| compound | space group | case | functional | remark | result |
|---|---|---|---|---|---|
| tetragonal platinum(II) sulfide | - | under +0.75% shear between [001] and [100] | r2SCAN meta-GGA | - | mean distance to the nearest neighbour 2.321 Å; shortest distance from Pt to its first shell of neighbours 2.321 Å; longest distance from Pt to its first shell of neighbours 2.323 Å |
| BaPbC4N4S4 | C2 | - | r2SCAN meta-GGA | without LO-TO splitting | highest zone-center phonon frequency 2089 cm-1 |
| ilmenite-type zinc metatitanate | - | +2.25% [0001] uniaxial strain, lateral dimensions fixed | DFT (PBEsol) | - | lowest optical phonon at the zone centre (negative if imaginary) 124.4 cm⁻¹; mean electronic relative permittivity 5.862; long-wavelength refractive index (mean over directions) 2.421; birefringence (extraordinary less ordinary index) -0.219 |
| MgSc2O4 | Fd-3m | - | DFT (PBEsol) | - | mean lattice thermal conductivity at 300 K 21.58 W/(m K); mean lattice thermal conductivity at 300 K with a single isotope of each element 21.73 W/(m K) |
| WMo3S6Te2 | P3m1 | -1.2% (0001) biaxial strain | M05 | - | calculated smallest direct gap 2.656 eV |
| BaSrAu2P2 | P-3m1 | - | DFT (PBEsol) | - | volume 23.6 Å³/atom |
| NaSc2BiO6 | R3 | at a pressure of 4 GPa | DFT (PBEsol) | - | lowest optical phonon at the zone centre (negative if imaginary) 150.6 cm⁻¹ |
| Ca2PdN2 | I4/mmm | - | DFT (PBEsol) | - | formation energy -0.62 eV/atom |